Simulation summary

Within GGA-PBEsol, a neutral vacancy on the molybdenum sublattice in NbWMo2Si8 in I4/mmm (supercell size: 24 atoms) is found to have a density of states within about 0.4 eV of the Fermi level of 0.288 states/eV per atom. Within HSE06, BaCoSi in P4/nmm is found to have a density of states within about 0.4 eV of the Fermi level of 0.373 states/eV per atom, a spin polarisation near the Fermi level of -18.11 % and a largest spin moment on one atom of 0.067 μB.